First-principles data

1. KCdSbBr6 in P312: r²SCAN+rVV10 electron mass (in the ab plane) 1.2 m_e, electron mass (along c) 0.86 m_e
2. orthorhombic strontium lanthanum silver sulfide SrLaAgS3 in Cmcm: DFT-HSE06 calculated band gap 2.72 eV
3. tetragonal TlMnBrCl2 in P4/mmm: r²SCAN+U+rVV10 net moment 0.00 μB/atom
4. tetragonal intermetallic Ca5Zn2In in I4/mcm: DFT-r2SCAN nearest neighbours (Zn–Zn) 2.48 Å, nearest neighbours (Ca–Zn) 3.22 Å, nearest neighbours (Ca–In) 3.35 Å
5. monoclinic intermetallic Hf3Zr2Co2 in C2/m: DFT-r2SCAN volume 19.1 Å³/atom
6. orthorhombic sodium magnesium ruthenium hydride Na2Mg2RuH8 in Pbam: DFT-r2SCAN electron mass (along c) 0.46 m_e, electron mass (along a) 0.70 m_e, electron mass (along b) 9.5 m_e
7. YAgS2 in Pnma: DFT-r2SCAN elastic constant (C11) 88.2 GPa, elastic constant (C12) 42.8 GPa, elastic constant (C13) 44.4 GPa, elastic constant (C22) 104 GPa, elastic constant (C23) 42.3 GPa, elastic constant (C33) 95.4 GPa
8. rhombohedral manganese antimonide Mn3Sb2 in R-3m: DFT-r2SCAN states at Fermi level with spin-orbit coupling 0.49 per eV per atom
9. monoclinic gold hafnium telluride Au2HfTe3 in C2/m: r²SCAN+rVV10 shifted to the HSE06 gap refractive index at 589 nm (along b) 3.99, refractive index at 589 nm (perpendicular to the bc plane) 4.06, refractive index at 589 nm (along c) 4.42
10. PdAu6Al2 in C2/m: DFT-r2SCAN volume 16.8 Å³/atom
11. hexagonal lanthanum bismuth antimonide La10Bi3Sb3 in P-62m: r²SCAN+rVV10 net spin moment (with spin-orbit coupling) 3.39 μB per formula unit
12. monoclinic HfTeSe in P21/m: DFT-HSE06 calculated band gap 0.31 eV